DFT results

We ran HSE06 on a (101)-oriented slab of CuInSn (about 11 Å thick ({111} on the underlying cubic axes), with Au for the outermost In) (remark: doubtful) and found that its work function is 4.51 eV.
When ordered Zn0.75Hg0.25Se (space group No. 8) is calculated with MACE-MPA-0 (machine-learned potential), the bulk modulus is 51 GPa.
When the Hf_Ti defect in SiTi3 (space group No. 223) (1 in 24) is calculated with r2SCAN, the density of states within about 0.4 eV of the Fermi level is 1.319 states/eV per atom.
When Al6CuTi (space group No. 65) is calculated with PBEsol+DMFT, the largest lasting moment of a d shell in the paramagnet is 0.163 μB and the largest instantaneous moment of a d shell is 1.680 μB.
When In3La5(101) (space group No. 140) (13.8 Å film) is calculated with HSE06 (remark: doubtful: it includes the strain energy of another functional's geometry), the surface energy is 0.83 J/m².
We ran r2SCAN on Ru2GeSn (space group P4/mmm) and found that its lattice constant a is 3.092 Å and its lattice constant c is 6.306 Å.
We ran PBEsol on the (010) surface of Ge6SiC (space group Cm) (9.4 Å film) and found that its work function is 4.53 eV.
When ScZr8(001) (space group No. 139) (6.6 Å film) is calculated with r2SCAN, the work function is 3.62 eV.
When the Ga_Si defect (6-fold site) in Nb10Si7 (space group No. 162) (1 in 14) is calculated with r2SCAN, the density of states within about 0.4 eV of the Fermi level is 0.470 states/eV per atom.
When a (11-20)-oriented slab of BiNiSn (about 8 Å thick (on the ordered crystal's own axes), with In for the outermost Sn) is calculated with vdW-DF-cx, the density of states within about 0.2 eV of the Fermi level is 0.692 states/eV per atom.
We ran Stillinger-Weber (force field) on Cd3Se4TeZn2 (space group No. 8) and found that its transverse speed of sound in a polycrystal is 2.192 km/s and its elastic Debye temperature is 243.8 K.
We ran revTPSS on Ti6Si2C (space group P-62m) (remark: doubtful: it includes the strain energy of another functional's geometry) and found that its energy of formation is -0.77 eV per atom.
We ran r2SCAN on the Ca_La[0] defect in Ag4BaCa2La (space group No. 166) (32-atom cell) and found that its mean outward shift of the defect site's first shell of neighbours is -0.003 Å and its largest shift of a host atom is 0.035 Å.
When Au4Fe(001) (space group No. 139) (9.9 Å film) is calculated with HISS, the net moment is 0.69 μB per atom.
We ran LDA on NiOS2Sr (space group No. 63) and found that its density of states within about 0.4 eV of the Fermi level is 0.605 states/eV per atom.
When a neutral Pd-on-Se antisite in 1T-PdSe2 (space group P-3m1) (27-atom cell) is calculated with r²SCAN+rVV10, the density of states within about 0.4 eV of the Fermi level is 0.377 states/eV per atom.